DFT results

formula & space group & system & method & remark & result & measured \\
\hline
intermetallic Fe5Ir7 & Cmmm & (010)-oriented surface & r2SCAN meta-GGA & - & work function 4.66 eV & - \\
rubidium gold selenide (Rb6Au2Se) & Immm & - & r²SCAN+rVV10 & - & volume 44.7 Å³ per atom & - \\
intermetallic WRu3 & P-6m2 & - & r2SCAN meta-GGA & - & shear modulus 144 GPa; Young's modulus 377 GPa & - \\
intermetallic BaIn6 & P4/nbm & (110)-oriented surface & r2SCAN meta-GGA & - & surface energy 0.54 J/m² & - \\
intermetallic CaFeAl4 & Pmma & - & r2SCAN meta-GGA & - & energy of formation -0.26 eV per atom & - \\
pyrochlore samarium zirconate & - & - & HSE06 hybrid DFT & - & density 6.64 g/cm³; energy above competing phases -2 meV/atom & density = 6490 kg/m³ \\
intermetallic ZrTiCo & Imma & - & r2SCAN meta-GGA & - & bulk modulus 126 GPa & - \\
Ag2CdSnTe3S & P1 & (100)-oriented surface & r2SCAN meta-GGA & - & surface energy 0.25 J/m² & - \\
scandium tin nitride (Sc2SnN) & P63/mmc & (10-10)-oriented surface & r²SCAN+rVV10 & - & surface energy 1.39 J/m² & - \\
Cs2VF5 & P4/mmm & - & r²SCAN+U & - & shear modulus 15 GPa; Young's modulus 37 GPa & - \\
Mg2TeSe & R3m & - & G₀W₀@HSE06 & - & least direct gap by G0W0 from HSE06 3.60 eV; excess of the least direct gap over the band gap by G0W0 from HSE06 0.00 eV & - \\
magnesium beryllium telluride (MgBeTe2) & Pna21 & - & r2SCAN meta-GGA & - & bulk modulus 47 GPa & - \\
lanthanum titanium oxide (LaTi6O12) & C2/m & (40-1)-oriented surface & r2SCAN meta-GGA & - & surface energy 0.87 J/m² & - \\
copper magnesium oxide (CuMg9O10) & C2/m & - & derived from the RPA on the spins' coupling (on r²SCAN+U's orbitals) & - & lead of the best antiparallel order over parallel spins by the RPA -0.6 meV per magnetic atom & - \\
LaAsP4 & P21/m & - & r²SCAN+D4 & - & volume 22.7 Å³ per atom & - \\
sodium aluminum sulfide (NaAlS2) & I-42d & (211)-oriented surface & r²SCAN+rVV10 & - & surface energy 0.76 J/m² & - \\
rock-salt GaN & Fm-3m & - & HSE06 hybrid DFT & - & calculated band gap 1.90 eV & GaN (P63mc): band gap = 3.4 eV (bulk) \\
titanium palladium phosphide (Ti5Pd4P4) & I4/m & (231)-oriented surface & r2SCAN meta-GGA & - & surface energy 1.63 J/m² & - \\
intermetallic Li3TbBi2 & P-3m1 & - & r2SCAN meta-GGA & 4f moments left out & net moment 0.00 μB per atom & - \\
ErFe2Co3 & Cmmm & - & r2SCAN meta-GGA & 4f moments left out & net moment 1.67 μB per atom & - \\
cubic cobalt hexafluorozirconate & - & - & r2SCAN meta-GGA & - & net moment 0.00 μB per atom & - \\
Fe4Zn5 & I4/mmm & - & derived from the RPA on formation and cohesion (on r²SCAN's orbitals) & - & formation energy of a compound per Zn atom by the RPA 0.01 eV & - \\
intermetallic ReRh2Pt2 & I4/mmm & (001)-oriented surface & r2SCAN meta-GGA & - & work function 5.73 eV & - \\
heterosite ferric phosphate & - & - & the RPA on the spins' coupling (on r²SCAN+U's orbitals) & - & lead of parallel spins by the RPA -47 meV per magnetic atom; coupling across one anion by the RPA -11.7 meV & - \\